Simulation summary

SrBiAs (Cmcm); DFT-r2SCAN; volume 30.8 Å³ per atom
(10-10) TiIrPt surface (P63/mmc), 11.3 Å thick layer; vdW-DF3-opt2; calculated band gap 0.00 eV
LaMoO4F (lanthanum fluoride molybdate) (C2/m), N substituting for O (N_O) (site 1 of 3), 1/16 substitution; DFT-HSE06 (remark: doubtful); calculated widest gap near the Fermi level 2.426 eV
Ti3TaC (C2/m), F substituting for C, 1 in 6; DFT-HSE06 (remark: doubtful: it relaxed to a cell whose proportions differ from the given one's by over 8%); substitution energy -1.40 eV
(11-20) MgPbSSe surface (P-6m2), 4.0 Å thick layer; DFT-HSE06; calculated band gap 2.76 eV
Cr4GeSe8 (R-3m); PBEsol+DMFT; largest lasting moment of a d shell in the paramagnet 3.318 μB; largest instantaneous moment of a d shell 3.542 μB
Re2SSeTe2 (P-1), 2D form, 3 layers thick; HSE06+D3(BJ); electron affinity 3.93 eV
RbCrVCl6 (P312); r2SCAN+rVV10 (remark: doubtful); mean electron effective mass 4.84 electron masses